Calculated properties

Calculations on the neutral point defect As(Sb) (site 3 of 3) in orthorhombic Ga₃AsSb₂ (space group Pmm2, No. 25) (24-atom cell, from the pure elements) with r²SCAN yield a defect formation enthalpy ΔHf of -0.28 eV. Calculations on a 2D form of monoclinic ordered WS₁.₄Se₀.₆ (space group Cm, No. 8) (2 layers) with TM (remark: doubtful) yield a conduction band minimum below the vacuum level of 3.67 eV. Calculations on a (100)-oriented surface of orthorhombic Pt₂Cu (space group Pnma, No. 62) (7.6 Å film) with v2-sregTM yield a theoretical energy gap of 0.00 eV. With HSE, we obtain for the neutral point defect Va(O) (site 2 of 3) in monoclinic La₄Sb₃O₄ (space group C2, No. 5) (33-atom cell) a near-Fermi-level density of states (DOS, window half-width ≈ 0.4 eV) of 0.184 states/eV per atom. Calculations on rhombohedral SrIrCuZn (space group R3m, No. 160) with r²SCAN+SOC yield a V/N of 21.3 Å3/atom. With r²SCAN+D3(BJ), we obtain for the (100) surface of ScRhPtSn (space group I-4m2) (6.3 Å film) a surface energy per unit area of 1.85 J/m^2. Calculations on the neutral point defect Va(K) in rhombohedral ordered K₀.₅Na₀.₅SnCl₃ (space group R3, No. 146) (40-atom cell, from the pure elements) with SevenNet-0 (machine-learned potential) yield a defect formation enthalpy ΔHf of 2.92 eV. Calculations on a (110)-oriented film of Zr₃Fe₂Cu (about 9 Å thick) with HSE yield a near-Fermi-level density of states (DOS, window half-width ≈ 0.2 eV) of 0.552 states/eV per atom. With r²SCAN, we obtain for LuScMn2Fe2C4 (space group C2) an average bond length from Mn to its 4 closest atoms of 1.918 Å and an average bond length from Fe to its 4 closest atoms of 1.918 Å. Calculations on monoclinic Ba₃Mg₂In₇ (space group C2/m, No. 12) with HSE yield a near-Fermi-level density of states (DOS, window half-width ≈ 0.4 eV) of 0.401 states/eV per atom. With PET-MAD-S 1.6 (machine-learned potential), we obtain for the point defect Sb(Bi) in orthorhombic Bi₂OS₂ (space group Ibam, No. 72) (1 in 12) a substitution energy E_sub of 0.00 eV. Calculations on the point defect K(La) in tetragonal MgLa₂Rh₃Ge₄ (space group P4̄m2, No. 115) (1 in 8) with vdW-DF2 (remark: doubtful: it includes the strain energy of another functional's geometry) yield a substitution energy E_sub of 2.05 eV. Calculations on tetragonal Hf₂CrIr (space group P4/mmm, No. 123) with HSE yield a transverse elastic wave velocity in the polycrystal of 2.461 km/s and a Debye temperature from elastic wave velocities of 315.9 K. Calculations on a (110)-oriented surface of tetragonal Ir₅CoAl₄ (space group P4/mmm, No. 123) (4.2 Å film) with HSE (remark: doubtful: it includes the strain energy of another functional's geometry) yield a surface energy per unit area of 2.57 J/m^2. With MACE-MPA-0 (machine-learned potential), we obtain for Pb4STeSe2 (space group P4/mmm) a Pb₄STe₃–Pb₄SSe₃ mixing energy (P4/mmm endmembers as reference) of 9.300 meV per atom. Calculations on a (110)-oriented surface of orthorhombic InAlBP₃ (space group Pmn2₁, No. 31) (10.5 Å film) with r²SCAN yield a VBM depth below vacuum of 5.00 eV.